{"formula": "gaseous Pd(OH)", "case": "name: hydroxopalladium", "xc": "binary-encounter-Bethe (BEB) theory on G0W0 levels//ωB97X-D3(BJ)", "remark": "not checked against measurements", "electron-impact total ionization cross section (TICS) at 70 eV [Å²]": 9.33, "electron-impact total ionization cross section (TICS) at 100 eV [Å²]": 9.29, "electron-impact total ionization cross section (TICS) at 200 eV [Å²]": 7.78, "electron-impact total ionization cross section (TICS) at 500 eV [Å²]": 4.82, "electron-impact total ionization cross section (TICS) at 1000 eV [Å²]": 2.98}
{"formula": "zinc-blende CdTe", "sg": "F-43m", "case": "vacancy of Te, net spin 1 μB at charge +1 and 0 μB at charge 0", "xc": "r²SCAN", "remark": "one charge is never the lowest (negative U); such values missed their lab check", "Franck–Condon shift d_FC in charge state 0, from the geometry of charge state +1 [eV]": 1.16}
{"formula": "4H-SiC", "sg": "P63mc, no. 186", "case": "S_C-O_i complex, 4H polytype, charge +1, spin 1/2, on the quasi-cubic site of C, about C1 symmetry, nucleus: Si with 1 O at 1.78 Å and 4 C at 1.90 to 1.95 Å, 1.9 Å from the atom with the most spin", "xc": "HSE", "remark": "this charge is never the stable one; the isotropic part lacks core polarization", "eigenvalue of A(²⁹Si) closest to zero [MHz]": 17.6, "²⁹Si principal hyperfine coupling constant (intermediate in magnitude) [MHz]": 18.9, "largest-magnitude principal value of the ²⁹Si hyperfine tensor [MHz]": 19.6}
{"formula": "GaN", "case": "Fe_Ga-In_Ga complex, charge 0, spin 5/2, about Cs symmetry, nucleus: Ga with 4 N at 1.94 to 1.95 Å, 3.15 Å from the atom with the most spin, mean of 2 alike", "xc": "HSE", "⁶⁹Ga quadrupolar coupling constant C_Q [MHz]": 3.08, "η": 0.49, "Voronoi atomic spin population ρ [electrons]": 0.008, "spin-up minus spin-down s occupation in the atom's PAW sphere [electrons]": 0.002, "local p-channel spin population (PAW-sphere projection) [electrons]": 0.004, "d-orbital spin population in the atom's PAW sphere [electrons]": 0.003}
{"formula": "amorphous mixed oxide of indium, gallium and zinc in the atomic proportions 4:1:1", "case": "Zn atom (bonded to 3 O; to 4 O without the defect; 2.50 Å from the defect) at an O vacancy holding one H (charge +1; as H on metal; the missing O was bonded to 2 In, 1 Ga and 1 Zn; nearest metals Ga at 1.9 Å, In at 2.3 Å, Zn at 2.5 Å, In at 2.7 Å and In at 3.9 Å)", "xc": "r²SCAN", "remark": "not checked against measurements; a learned potential made the glass; without the cell's charged background, about 0.2 eV higher per unit of positive charge; with the core hole its sign may differ", "Zn 1s binding energy shift in the initial-state approximation, relative to the Zn mean in the pristine film [eV]": 0.74, "initial-state contribution to the Zn 1s binding energy shift, referenced to the same atom with no defect present [eV]": 0.94}
{"formula": "gaseous Sc(NHMe)3", "case": "name: tris(methylamido)scandium", "xc": "binary-encounter-Bethe (BEB) theory on G0W0 levels//ωB97X-D3(BJ)", "remark": "not checked against measurements", "electron-impact total ionization cross section (TICS) at 10 eV [Å²]": 0.814, "electron-impact total ionization cross section (TICS) at 12 eV [Å²]": 2.06, "electron-impact total ionization cross section (TICS) at 15 eV [Å²]": 4.44, "electron-impact total ionization cross section (TICS) at 20 eV [Å²]": 9.29, "electron-impact total ionization cross section (TICS) at 30 eV [Å²]": 15.9, "electron-impact total ionization cross section (TICS) at 50 eV [Å²]": 21.2}
{"formula": "SiH4* → SiH3* + H* step on Si-terminated NbSi2(10-12) at a CH3 precoverage of 7.8 nm⁻²", "case": "supercell area of 1.53 nm²", "xc": "rev-vdW-DF2", "remark": "not checked against measurements; the surface itself rearranges; the layer rearranges into a higher form than its reference, and a lower one may exist; may include a further rebuilding of the surface", "energy change of the surface reaction, each species adsorbed on its own [eV]": -0.63}
{"formula": "HCOOH* → HCOO* + H* on Mo(110) precovered with 4.5 N(CH3)2/nm²", "case": "supercell area of 1.12 nm²", "xc": "rev-vdW-DF2", "remark": "the barrier may be too high, as the path starts above the reactants' lowest state; the layer rearranges into a higher form than its reference, and a lower one may exist", "breaking O-H bond distance at the TS [Å]": 1.16, "modulus of the imaginary harmonic frequency of the transition structure on a rigid slab [1/cm]": 581, "net Bader charge on the adsorbate in the activated complex [e]": -0.42, "ZPE difference between transition state and initial state [eV]": -0.14}
{"formula": "fluorinated m-HfO2(001) with 7.6 bridging F/nm²", "case": "C atom (bonded to O and 2 C) of intact adsorbed hexafluoroacetylacetone (enol), θ = 0.95 nm⁻²", "xc": "r²SCAN ΔSCF on r²SCAN+rVV10 geometries", "remark": "its lab check passed, but had no case like this; one of several forms of this termination; the surface is metastable, as it has a lower form; at best metastable, as a reacted form is lower", "C 1s BE (vs. E_vac of the adsorbate-free surface, one-point calibration to experiment) [eV]": 292.33}
{"formula": "rhombohedral LaAlO3", "sg": "R-3c", "case": "interstitial Mn, in the lowest form on its migration path", "xc": "r²SCAN", "remark": "rough, as the host's stress is far from linear; a rival form or path lies close; the supercell may bias an open shell's anisotropy; not checked against measurements", "P_min (q = 0), lowest principal value of the elastic dipole tensor P_ij (P > 0 for expansion) [eV]": 12.0, "second-largest principal component of the elastic dipole tensor for charge state 0 (positive if the defect expands the lattice) [eV]": 15.2, "largest eigenvalue of the defect force-dipole tensor at charge 0 (positive when the defect expands the lattice) [eV]": 22.2}
{"formula": "the reaction CH3OH* → CH3O* + H* on Si/Ti-terminated C54-TiSi2(131) (axes a < b < c)", "xc": "r²SCAN+rVV10//rev-vdW-DF2", "remark": "the same calculation in rev-vdW-DF2 missed its lab check", "barrier height from the adsorbed reactant to the transition state [eV]": 0.52, "E_a,app (from the gas-phase reactant) [eV]": -0.92}
{"formula": "SiH2I* → SiHI* + H* on the Sc/Si-terminated ScSi(010) surface (lattice constants c < a < b)", "xc": "harmonic transition-state theory on r²SCAN+rVV10//rev-vdW-DF2", "remark": "the same calculation in rev-vdW-DF2 missed its lab check on barriers; a bond is so stretched that an adsorbate may be little more than its pieces; the barrier may be far too high, as the path may not begin at the reactant's lowest pose; only an estimate, as no saddle converged; a reactant or product has no intact minimum", "log10 of the forward rate constant in s⁻¹ at 200 °C": 10.0, "log10 of the forward rate constant in s⁻¹ at 300 °C": 10.5, "log10 of the forward rate constant in s⁻¹ at 400 °C": 10.9}